a bilayer of WSiGeN4 (N-Ge-N-W-N-Si-N from the bottom) on WSi2N4 midway between AbBcBbA BaAcAaB and AbBcBbA CbBaBbC stacking, sites lettered from the bottom, anions in capitals, strained to a common lattice; r²SCAN+rVV10 (remark: not checked against measurements); E_rel (reference: AbBcBbA BaAcAaB stacking) 34.26 meV per unit cell; distance from the top atomic plane of the lower layer to the bottom atomic plane of the upper layer 3.017 Å; electrostatic potential jump from the vacuum below to the vacuum above 558.5 mV
ZrSiO4 (I41/amd), vacancy of O, charge +1, spin 1/2, about Cs symmetry, nucleus: Zr with 7 O at 2.03 to 2.27 Å, 3.78 Å from the atom with the most spin; hybrid DFT (HSE06) (remark: this charge is never the stable one; the isotropic part lacks core polarization); ⁹¹Zr dipolar hyperfine term T (A∥ = a_iso + 2T) -4.07 MHz
α-Al2O3 (R-3c), Ca on Al's site next to a vacancy of Al, in its lowest form at each charge; DFT (r2SCAN) (remark: the supercell may bias an open shell's anisotropy; not checked against measurements); P_min (q = -3, EF at VBM), lowest principal value of the elastic dipole tensor Pij (P > 0 for expansion) 17.7 eV; intermediate principal double-force moment of the defect (elastic dipole, positive = expansive), charge -3, Fermi level at the top of the valence band 30.0 eV; P1 in the -3 charge state for EF = Ev (elastic dipole principal values ordered P1 ≥ P2 ≥ P3, positive for dilatation of the crystal) 40.2 eV
ordered Ga0.25Al0.75P (P-43m, #215), substitutional palladium on the aluminum site, chemically ordered alloy; DD-RSH-CAM (remark: a charge may not be stable); most positive thermodynamically stable charge state 2 e
a free-standing (001) film of 6 cation layers cut from polar orthorhombic (Pca21) Hf0.5Zr0.5O2, polar axis c, Hf and Zr in alternate planes, 1×2 cell, with 1 × (OH⁻ added on the positive face and H⁺ added on the negative face) per 53 Å² cell; HSE06 on r²SCAN+rVV10 geometries (remark: not checked against measurements; includes the effect of the field from its faces' net charge; rough, as the bare film leaves this phase); reaction energy ΔE per +/− charge pair deposited on the surfaces of the adsorbate-free slab, with H2O as reactant (negative if downhill) 0.543 eV
the reaction Cu(hfac)2(g) + 2 Al(CH3CH(CH2)CH3)3(g) → CuAl2(s) + 3/2 CF3CHCHC(CF3)O(g) + 6 CH3C(CH2)CH3(g) + 5/2 CO(g) + H2(g) + 3 HF(g), hfac: hexafluoroacetylacetonate; RPBE//rev-vdW-DF2 (remark: this method missed its lab check, putting depositions too far uphill); ΔE_rxn (electronic) 1.83 eV; ΔG_rxn (200 °C, each gas at 1 bar) -7.44 eV; ΔG_rxn (300 °C, each gas at 1 bar) -9.19 eV; ΔG_rxn (400 °C, each gas at 1 bar) -10.93 eV
bare CoSi2(111), ending in a Si-Co-Si trilayer, O atom (bonded to C and Ti) of intact adsorbed Ti(OMe)4, coverage 0.91 per nm²; r²SCAN ΔSCF on r²SCAN+rVV10 geometries (remark: not checked against measurements; the hole is probably overscreened in this small cell); core-level O 1s binding-energy shift (relative to O bonded to C and Ti in gaseous Ti(OMe)4, after adding the adsorbate-free surface's work function) -0.01 eV; final-state (screening) part of the O 1s shift (relative to O bonded to C and Ti in gaseous Ti(OMe)4, after adding the adsorbate-free surface's work function) -2.21 eV
4H-SiC(000-1), with one H on each top C atom, etch step (*Si)3CH + Br(g) → (*Si)3C• + HBr(g) (Br• taking H), 0.98 nm² cell; HSE06-D3(BJ)//r²SCAN+rVV10 (remark: not checked against measurements; on the hexagonally stacked one of this polytype's two terraces; without the halogen atom's spin-orbit coupling); reaction energy from the separated reactants to the separated products 0.50 eV